{"compound": "gaseous BiH2Cl", "method": "PBE0-D3(BJ)", "d_Bi-H (central atom-ligand bond) [Å]": 1.791, "d_Bi-Cl (central atom-ligand bond) [Å]": 2.449, "IAO partial charge of the central Bi atom [e]": 0.62, "net Bader charge on the Bi center [e]": 1.10}